DFT results

tetragonal rutile SnO₂, Ga substitutional on Sn, q = -1, defect density 1×10²⁰ cm⁻³, without phonon-carrier scattering, orientational average by HSE06 (partly with r2SCAN force constants) + T-matrix and Boltzmann transport (remark: the same calculation in r2SCAN missed its lab check on dopants that give free carriers; the defect's scattering is probably a little low) -> lattice thermal conductivity κL at 300 K including only the force-constant perturbation of the defect 42.0 W/m-K
gaseous CH3CH(CH3)NCCH2 by PBE0-D3(BJ) -> shortest C-H interatomic distance 1.080 Å, maximum carbon–hydrogen bond distance 1.10 Å, shortest C-C distance 1.310 Å, d_max(C-C) 1.52 Å, shortest C-N interatomic distance 1.210 Å, maximum carbon–nitrogen bond distance 1.46 Å